a free-standing (111) film of 10 cation layers cut from polar orthorhombic (Pca21) Hf0.5Zr0.5O2, polar axis c, Hf and Zr in alternate planes, with 1 × (OH⁻ added on the positive face and H⁺ added on the negative face) per 45 Å² cell by r²SCAN on r²SCAN+rVV10 geometries (remark: not checked against measurements; sensitive to the arrangement of H) => vacuum level difference between the polar faces (positive minus negative) 0.94 eV
rhombohedral HfO$_{2}$ (111) slab model (space group R3, No. 146, 5 cation layers, no substrate), indexed on a 5.1 × 5.1 × 5.1 Å cell, with 2 × (O replaced by NH) on each face per 44 Å² cell, faces named by its polarization as cut by PBEsol on r²SCAN+rVV10 geometries (remark: not checked against measurements; the film left that phase as it relaxed, and what it became depends on the search; sensitive to the arrangement of H) => vacuum level difference between the polar faces (positive minus negative) 0.00 eV